## SiBr₂CH₃ adsorbate on the silicon-terminated (112) face of tetragonal-phase WSi₂
r2SCAN+rVV10//rev-vdW-DF2 results
remark: the same calculation in rev-vdW-DF2 missed its lab check; some starts fell apart, so it may be short-lived
formation energy (against CH4(g), SiH4(g), HBr(g) and H2(g)): -2.80 eV

## F on O's site in amorphous InGaZnO4 (cooled at 270 K/ps), at an O site originally bonded to Ga at 1.83 Å, Zn at 2.02 Å, In at 2.14 Å, In at 2.21 Å, Fermi level at the conduction band minimum, against ½F2 and ½O2
HISS results
remark: a learned potential made the glass; not checked against measurements; one site in one model
formation energy (charge +1): 0.30 eV

## Ti(CH₃CH(CH₂)CH₃)Cl₃ on the Al termination of Al₃Ti(110)
rev-vdW-DF2 results
remark: this method missed its lab check
formation energy (against Ti(s), CH4(g), HCl(g) and H2(g)): -3.33 eV

## OH on O/Mo(110) at an O precoverage of 8.0 atoms/nm², 1.12 nm² of surface per periodic cell
rev-vdW-DF2 results
remark: this method missed its lab check on clean surfaces
formation energy (against H2O(g) and H2(g)): -1.19 eV
change in adsorption energy from the clean surface (positive if weaker): 0.22 eV

## single F-for-O substitution in an amorphous oxide with cation composition In:Ga:Zn = 5:1:3, in place of an O atom that was bonded to Zn at 1.91 and 1.98 Å and In at 2.29 and 2.50 Å, Fermi level at the bottom of the conduction band, with 1/2 F₂ and 1/2 O₂ as references
r²SCAN results
remark: a learned potential made the glass; not checked against measurements; one site in one model; includes a lasting rearrangement of the glass
formation energy (charge +1): -2.05 eV

## interstitial N₂ molecule in amorphous In-Ga-Zn oxide (In:Ga:Zn = 4:2:3), at a site beside a void where it rests at charge 0 as an N2 molecule, with N bonded to Zn at 2.42 Å, and N bonded to Zn at 2.27 Å, Fermi level at the conduction band minimum, against N2 gas
DD-PBE0 results
remark: a learned potential made the glass; not checked against measurements; without dispersion; one site in one model
formation energy (charge 0): 1.66 eV

## CH₂N(CH₂)CHCH* on the Ni-terminated δ-Ni₂Si(100) surface (axes b < a < c)
r2SCAN+rVV10//rev-vdW-DF2 results
remark: the same calculation in rev-vdW-DF2 missed its lab check
formation energy (against CH4(g), NH3(g) and H2(g)): 5.11 eV

## Ru(0001) with adsorbed CCN
r2SCAN+rVV10//rev-vdW-DF2 results
remark: the same calculation in rev-vdW-DF2 missed its lab check
formation energy (against CH4(g), NH3(g) and H2(g)): 3.92 eV